Computed values

With LAK on r2SCAN geometries, we obtain for an O atom (of a hydroxyl; neighbours Ga at 1.89 Å (which has 4 O), In at 2.33 Å (6 O), In at 2.35 Å (6 O); H at 1.003 Å; 1.0 Å from the defect) at interstitial H (charge +1; as a hydroxyl; nearest metals Ga at 2.3 Å, In at 2.4 Å, Ga at 2.6 Å, In at 3.0 Å and In at 3.4 Å) in amorphous indium gallium oxide with an atomic In:Ga ratio of 2:1 (remark: such values missed their lab check; a learned potential made the glass; the sign means little, as η is near 1) a C_Q(¹⁷O) of -4.74 MHz and an asymmetry parameter η of the electric field gradient tensor of 0.80.
With ωB97M-V//ωB97X-D3(BJ), we obtain for the gas-phase ion-pair formation e⁻ + TaCl4(NMe2) → TaCl4⁻ + NMe2⁺ (rearranged) + e⁻ (remark: not checked against measurements; a ground state's spin is unsure) a 0 K thermochemical limit for the reaction of 6.98 eV.
Calculations on the aqueous cleavage of the Ge-Ge bond of Ge(OH)-Ge at a corner of a ten-atom cage cut from germanium and capped with H, as on a (111) face (a cluster model of germanium) by HF2⁻ (3 further explicit waters, etchant at 1 mol/L, associative path) with ωB97M-V/SMD//B3LYP-D4 (remark: this method missed its lab check; in ωB97M-V/SMD it lies below a neighboring minimum, so is no barrier from that side) yield a ΔG(separated reactants → TS3) at 25 °C with 2 H transfers in TS3 of 124.6 kJ/mol and a TS4 Gibbs energy ΔG referenced to the separate reactants at 25 °C (transfer of hydrogen) of 122.9 kJ/mol.
With harmonic transition-state theory on rev-vdW-DF2, we obtain for the reaction Al(CH3)3Cl* + NiCl* → Al(CH3)2Cl* + Ni(CH3)Cl* on Ni(111) (remark: this method missed its lab check on barriers; a bond is so stretched that an adsorbate may be little more than its pieces; a pose with a barely broken bond is lower; the path may rise further; the path may not begin at the reactant's pose; only an estimate, as no saddle converged) a log10 of the site-normalized backward rate constant in s⁻¹ at unit coverages, 300 °C of 6.0.
Calculations on the O atom (of those within 4 Å) whose 1s level changes most at an O vacancy holding one H (charge -1; with two electrons trapped on metals) in amorphous 1:2:1 indium-gallium-zinc oxide with r²SCAN (remark: such values missed their lab check; a learned potential made the glass; some sites may ionize in a larger cell; some sites aren't minima in HSE06; some sites include a lasting rearrangement of the glass; most sites are probably less stable than at charge +1) yield a mean magnitude of the ¹⁷O quadrupolar coupling constant C_Q over 28 sites of 4.27 MHz, an unsigned ¹⁷O QCC (C_Q), min. over 28 sites of 1.15 MHz, a maximum magnitude of the ¹⁷O quadrupolar coupling constant C_Q over 28 sites of 6.02 MHz, a spread (1 s.d.) in the absolute value of the nuclear quadrupole coupling constant C_Q of ¹⁷O among 28 sites of 1.18 MHz, an unsigned ¹⁷O QCC (C_Q), avg. of the 5 O(2 Ga, 1 Zn) sites of 4.90 MHz and an unsigned ¹⁷O QCC (C_Q), avg. of the 5 O(1 In, 2 Ga) sites of 5.16 MHz.
With HSE06, we obtain for a defect pair of H in an interstitial position and a C vacancy in 4H-CSi (on the quasi-cubic site of C, net spin 0 μB at charge +1 and 1 μB at charge 0) (remark: from an extrapolated curve; such barriers missed their lab check, and real ones can be far lower) an Eb,n (classical, CC diagram, q = +1 before capture) of 0.40 eV.
With r2SCAN ΔSCF, we obtain for an O atom (neighbours Zn at 1.88 Å (which has 4 O), Zn at 2.01 Å (5 O), In at 2.12 Å (6 O); 2.95 Å from the defect) at an O vacancy (charge +2; the missing O was bonded to 2 In and 1 Zn; nearest metals In at 2.1 Å, Zn at 2.4 Å, In at 3.0 Å, Zn at 3.0 Å and In at 3.2 Å) in amorphous In-Zn oxide (In:Zn = 2:1) (remark: not checked against measurements; a learned potential made the glass; includes a lasting rearrangement of the glass; without the cell's charged background, about 0.2 eV higher per unit of positive charge) an O 1s core-level shift (CLS) from the mean O binding energy in the pristine film of -0.95 eV.
With HSE06 on r2SCAN geometries, we obtain for an O atom (bonded to 1 In, 1 Ga and 1 Zn; 3.24 Å from the defect) at an O vacancy with one H 3.2 Å away (charge -1; as H on metal; the missing O was bonded to 2 In, 1 Ga and 1 Zn; the metals nearest to the vacant site are Ga at 1.5 Å, In at 1.9 Å, In at 2.1 Å, Ga at 3.7 Å and In at 3.8 Å) in amorphous In-Ga-Zn oxide (In:Ga:Zn = 4:1:1) (remark: such values missed their lab check; a learned potential made the glass; it may ionize in a larger cell; metals trap two of the electrons, and in HSE06 such forms are almost never as stable as charge +1; includes a lasting rearrangement of the glass) a C_Q(¹⁷O) of 5.80 MHz.